Simulation summary

With r2SCAN meta-GGA, we obtain for Mn4AlSnGe (space group I4/mmm) (remark: the magnetic order is undecided) a magnetic moment per atom of 0.00 Bohr magnetons per atom.
With r2SCAN meta-GGA, we obtain for HfCo2 (space group P6_3/mmc) a bulk modulus of 176 GPa. In experiments on HfCo2 (Fd-3m), the bulk modulus is 167 GPa.
With r2SCAN meta-GGA, we obtain for VRu8Si7 (space group Pm-3m) a maximum atomic magnetic moment μ_max of 1.06 μB, a saturation magnetic polarisation J_s of 0.00 T, a magnitude of the spin polarization at the Fermi level of 0.00 % and an energetic preference for ferromagnetism over the lowest-lying alternative ordering of -7 meV per magnetic atom.
With r2SCAN+rVV10, we obtain for Cu3SiTe (space group P1) a V/N of 18.1 Å^3/atom.